Calculated properties

Cs2ZnGe3S8 (space group P21/c, No. 14) was studied in PBE+D3 (remark: it relaxed far from the starting structure), where its lattice parameter a equals 7.265 Å, its b equals 16.971 Å, its lattice constant c equals 15.023 Å and its β equals 124.37 degrees.